DFT results

## VSi$_{2}$ (P6$_{2}$22), 0.2 at.% excess V
r2SCAN + dilute-defect thermodynamics results
remark: this method missed its lab check on diffusion in compounds; a lower path may exist
effective activation energy at 300 °C of diffusion by the V interstitial, formation plus migration (in the basal plane): 5.70 eV